monolayer NbOCl₂ (NbOI₂ type), at +2% strain along the halogen-bridged axis with the other axis held, uniform polarization reversal at fixed lattice
functional: DFT (PBEsol)
remark: not checked against measurements
switching barrier: 17.63 meV per 8-atom cell